SnNbF6 [C2/m]
functional: HSE06+D3
volume per atom: 13.2 Å^3/atom

TaFe2 [P63/mmc]
functional: r2SCAN meta-GGA
volume per atom: 13.5 Å^3/atom